First-principles data

- In$_{3}$AlGa$_{2}$Se$_{6}$, atomically thin sheet: SevenNet-0 (machine-learned potential) (remark: doubtful: the cell and its end members may not have kept one structure) E$_{mix}$ (reference: InGaSe$_{2}$ and InAlSe$_{2}$ sheets of the same type) -2.492 meV/atom